First-principles data

Formula	Symmetry	Functional	Result
PtRhMoV	Pmmm	DFT-r2SCAN	interband ε<sub>2</sub> at 3 eV 27; interband ε<sub>2</sub> at 5 eV 9.1
ZnRu<sub>2</sub>Y<sub>2</sub>	Immm	DFT-r2SCAN	interband ε<sub>2</sub> at 0.5 eV 33; interband ε<sub>2</sub> at 0.75 eV 29; interband ε<sub>2</sub> at 1 eV 31; interband ε<sub>2</sub> at 1.25 eV 30; interband ε<sub>2</sub> at 1.5 eV 26; interband ε<sub>2</sub> at 2 eV 16
RhLa<sub>2</sub>P	Amm2	DFT-r2SCAN	interband ε<sub>2</sub> at 3 eV 14; interband ε<sub>2</sub> at 5 eV 9.0
CaRuGe	P4/nmm	DFT-r2SCAN	interband ε<sub>2</sub> at 3 eV 11; interband ε<sub>2</sub> at 5 eV 8.9
Nb<sub>4</sub>GeB	P4/mcc	DFT-r2SCAN	interband ε<sub>2</sub> at 3 eV 19; interband ε<sub>2</sub> at 5 eV 13
SnGaEu	P6<sub>3</sub>/mmc	DFT-r2SCAN	interband ε<sub>2</sub> at 3 eV 18; interband ε<sub>2</sub> at 5 eV 6.8
AgHfSc<sub>2</sub>	P4/mmm	DFT-r2SCAN	interband ε<sub>2</sub> at 0.5 eV 41; interband ε<sub>2</sub> at 0.75 eV 31; interband ε<sub>2</sub> at 1 eV 40; interband ε<sub>2</sub> at 1.25 eV 37; interband ε<sub>2</sub> at 1.5 eV 23; interband ε<sub>2</sub> at 2 eV 16
ZrY<sub>2</sub>Sb<sub>3</sub>	I4/mmm	r²SCAN+rVV10	interband ε<sub>2</sub> at 3 eV 12; interband ε<sub>2</sub> at 5 eV 9.0
MgMoSn4	I4/mcm	DFT-r2SCAN	interband ε<sub>2</sub> at 0.5 eV 68; interband ε<sub>2</sub> at 0.75 eV 23; interband ε<sub>2</sub> at 1 eV 12; interband ε<sub>2</sub> at 1.25 eV 13; interband ε<sub>2</sub> at 1.5 eV 9.7; interband ε<sub>2</sub> at 2 eV 20
BiZr<sub>2</sub>Ca<sub>2</sub>Sb	P4mm	r²SCAN+rVV10	interband ε<sub>2</sub> at 0.5 eV 1.1; interband ε<sub>2</sub> at 0.75 eV 5.7; interband ε<sub>2</sub> at 1 eV 9.8; interband ε<sub>2</sub> at 1.25 eV 16; interband ε<sub>2</sub> at 1.5 eV 18; interband ε<sub>2</sub> at 2 eV 8.9
Au<sub>2</sub>Cu<sub>5</sub>Si	I4/mmm	DFT-r2SCAN	interband ε<sub>2</sub> at 0.5 eV 84; interband ε<sub>2</sub> at 0.75 eV 35; interband ε<sub>2</sub> at 1 eV 23; interband ε<sub>2</sub> at 1.25 eV 14; interband ε<sub>2</sub> at 1.5 eV 15; interband ε<sub>2</sub> at 2 eV 11
GaPdSc<sub>2</sub>	P4/mmm	DFT-r2SCAN	interband ε<sub>2</sub> at 3 eV 11; interband ε<sub>2</sub> at 5 eV 13
Pd<sub>5</sub>Sr<sub>2</sub>Sb<sub>2</sub>	P4/mmm	DFT-r2SCAN	interband ε<sub>2</sub> at 0.5 eV 19; interband ε<sub>2</sub> at 0.75 eV 19; interband ε<sub>2</sub> at 1 eV 25; interband ε<sub>2</sub> at 1.25 eV 13; interband ε<sub>2</sub> at 1.5 eV 7.3; interband ε<sub>2</sub> at 2 eV 10
Y<sub>4</sub>PNS<sub>2</sub>	P2/m	DFT-r2SCAN	interband ε<sub>2</sub> at 0.5 eV 33; interband ε<sub>2</sub> at 0.75 eV 18; interband ε<sub>2</sub> at 1 eV 8.7; interband ε<sub>2</sub> at 1.25 eV 6.2; interband ε<sub>2</sub> at 1.5 eV 4.2; interband ε<sub>2</sub> at 2 eV 2.7
Ag5Au5Zn2	C2/m	DFT-r2SCAN	interband ε<sub>2</sub> at 0.5 eV 120; interband ε<sub>2</sub> at 0.75 eV 50; interband ε<sub>2</sub> at 1 eV 21; interband ε<sub>2</sub> at 1.25 eV 11; interband ε<sub>2</sub> at 1.5 eV 6.9; interband ε<sub>2</sub> at 2 eV 3.0
Zn<sub>5</sub>Pd<sub>4</sub>Ta	P4/mmm	DFT-r2SCAN	interband ε<sub>2</sub> at 0.5 eV 74; interband ε<sub>2</sub> at 0.75 eV 60; interband ε<sub>2</sub> at 1 eV 41; interband ε<sub>2</sub> at 1.25 eV 30; interband ε<sub>2</sub> at 1.5 eV 22; interband ε<sub>2</sub> at 2 eV 15
Zn<sub>2</sub>RhLa<sub>5</sub>	Pbam	DFT-r2SCAN	interband ε<sub>2</sub> at 0.5 eV 85; interband ε<sub>2</sub> at 0.75 eV 50; interband ε<sub>2</sub> at 1 eV 43; interband ε<sub>2</sub> at 1.25 eV 34; interband ε<sub>2</sub> at 1.5 eV 29; interband ε<sub>2</sub> at 2 eV 19
SnZn<sub>2</sub>Rh<sub>4</sub>Ge	P4/mmm	DFT-r2SCAN	interband ε<sub>2</sub> at 3 eV 11; interband ε<sub>2</sub> at 5 eV 5.7
SnAg<sub>9</sub>Ca<sub>2</sub>	R-3m	DFT-r2SCAN	interband ε<sub>2</sub> at 3 eV 4.7; interband ε<sub>2</sub> at 5 eV 3.4
Sc4Ag3Sn	P4/mmm	DFT-r2SCAN	interband ε<sub>2</sub> at 0.5 eV 64; interband ε<sub>2</sub> at 0.75 eV 24; interband ε<sub>2</sub> at 1 eV 19; interband ε<sub>2</sub> at 1.25 eV 20; interband ε<sub>2</sub> at 1.5 eV 15; interband ε<sub>2</sub> at 2 eV 12
Al<sub>3</sub>GaSr<sub>4</sub>	Pmm2	DFT-r2SCAN	interband ε<sub>2</sub> at 0.5 eV 23; interband ε<sub>2</sub> at 0.75 eV 17; interband ε<sub>2</sub> at 1 eV 18; interband ε<sub>2</sub> at 1.25 eV 21; interband ε<sub>2</sub> at 1.5 eV 15; interband ε<sub>2</sub> at 2 eV 11
Al<sub>16</sub>Ni<sub>3</sub>Sc<sub>4</sub>	P4/mmm	DFT-r2SCAN	interband ε<sub>2</sub> at 3 eV 17; interband ε<sub>2</sub> at 5 eV 9.4
Nd<sub>3</sub>Te<sub>4</sub>	I-43d	r²SCAN+rVV10	interband ε<sub>2</sub> at 3 eV 11; interband ε<sub>2</sub> at 5 eV 9.2
Zn<sub>11</sub>Sc	I4<sub>1</sub>/amd	DFT-r2SCAN	interband ε<sub>2</sub> at 3 eV 24; interband ε<sub>2</sub> at 5 eV 3.9
Ag<sub>2</sub>Y	Imma	DFT-r2SCAN	interband ε<sub>2</sub> at 0.5 eV 87; interband ε<sub>2</sub> at 0.75 eV 57; interband ε<sub>2</sub> at 1 eV 40; interband ε<sub>2</sub> at 1.25 eV 30; interband ε<sub>2</sub> at 1.5 eV 22; interband ε<sub>2</sub> at 2 eV 8.4
GaRuMnMg	F-43m	DFT-r2SCAN	interband ε<sub>2</sub> at 3 eV 9.8; interband ε<sub>2</sub> at 5 eV 7.8
AuCu3-type In<sub>3</sub>Y	-	DFT-r2SCAN	interband ε<sub>2</sub> at 3 eV 9.7; interband ε<sub>2</sub> at 5 eV 7.3
Bi<sub>2</sub>Au<sub>2</sub>CaSr	P-3m1	r²SCAN+rVV10	interband ε<sub>2</sub> at 0.5 eV 7.8; interband ε<sub>2</sub> at 0.75 eV 11; interband ε<sub>2</sub> at 1 eV 9.6; interband ε<sub>2</sub> at 1.25 eV 8.5; interband ε<sub>2</sub> at 1.5 eV 14; interband ε<sub>2</sub> at 2 eV 28
Y<sub>6</sub>Sb<sub>2</sub>PTe<sub>3</sub>	C2/m	r²SCAN+rVV10	interband ε<sub>2</sub> at 0.5 eV 36; interband ε<sub>2</sub> at 0.75 eV 21; interband ε<sub>2</sub> at 1 eV 12; interband ε<sub>2</sub> at 1.25 eV 5.8; interband ε<sub>2</sub> at 1.5 eV 3.3; interband ε<sub>2</sub> at 2 eV 5.1
Zn<sub>2</sub>Pd<sub>2</sub>MgLa	P-3m1	DFT-r2SCAN	interband ε<sub>2</sub> at 3 eV 8.5; interband ε<sub>2</sub> at 5 eV 5.1
YbAg	Pm-3m	DFT-r2SCAN	interband ε<sub>2</sub> at 3 eV 4.6; interband ε<sub>2</sub> at 5 eV 3.6
Mn<sub>4</sub>Ag<sub>3</sub>SrO<sub>12</sub>	Im-3	r²SCAN+U	interband ε<sub>2</sub> at 0.5 eV 18; interband ε<sub>2</sub> at 0.75 eV 16; interband ε<sub>2</sub> at 1 eV 8.9; interband ε<sub>2</sub> at 1.25 eV 4.5; interband ε<sub>2</sub> at 1.5 eV 3.9; interband ε<sub>2</sub> at 2 eV 4.4